At the GGA-PBEsol level, Zn5SeTe4 (space group R3m, rhombohedral) shows a bulk modulus of 53 GPa.
At the GGA-PBEsol level, TaTiSi4 (space group C2, monoclinic) shows a lattice constant a of 3.529 Å, a lattice constant b of 13.59 Å and a lattice constant c of 3.571 Å.
At the GGA-PBEsol level, a Ni3Pd(110) slab (space group Pmmm, orthorhombic) (6.2 Å slab) shows a surface energy of 2.0 J/m2.
At the GGA-PBEsol level, a (110) film of CoAl (cobalt aluminide) (approximately 10 Å thick) shows a work function of 5.0 eV.
According to SevenNet-0 (machine-learned potential), Al3CoRu2 (space group Cmmm, orthorhombic) has a shear modulus (Hill average) of 62.59 GPa and a Young's modulus (Hill average) of 167.3 GPa.
At the GGA-PBE level, a B1 magnesium oxide(110) slab (6.0 Å slab) shows a computed smallest direct gap of 2.021 eV. In experiments on bulk MgO (cubic, Fm-3m), the band gap is 7.5 eV.
At the GGA-PBE level, a N_{O} center (site 1 of 4) in Ti3HfO8 (space group P2/m, monoclinic) (N doping level: 12.5%) shows a computed widest gap near the Fermi level of 0.422 eV and a computed gap between filled and empty levels of 0.090 eV.
At the PBE0@PBE level, a 2H-aluminum phosphide(10-10) slab (13.5 Å slab) shows a computed band gap of 3.2 eV. Experimentally, bulk AlP (F-43m) has a band gap of 2.45 eV (300 K, indirect).
At the GGA-PBE level, an AlNiCo(11-20) slab (space group P3m1, trigonal) (3.9 Å slab) shows a computed band gap of 0.0 eV.
According to GGA-PBE, InPd2Lu2 (space group P4/mbm, tetragonal) has a volume of 21 Å³/atom.
At the GGA-PBEsol level, an Al2NiRu(110) slab (space group P4/mmm, tetragonal) (4.2 Å slab) shows a work function of 4.8 eV.
According to PET-OMat-S (machine-learned potential), a neutral W-on-Ge antisite in WMoGeSi3 (space group Amm2) (36-atom cell, from the pure elements) has a formation energy of 2.0 eV.